According to rev-vdW-DF2, AlBr₂I/D0_23-ZrAl₃(110) (Al-terminated) has a shortest bond from adsorbate Al to surface Zr of 2.79 Å, a shortest bond from adsorbate Al to surface Al of 2.83 Å, a shortest bond from adsorbate Br to surface Al of 2.52 Å, a shortest bond from adsorbate I to surface Al of 2.92 Å, a longest Al-Br bond length within the adsorbate of 2.62 Å and a Al-I bond length within the adsorbate of 2.71 Å.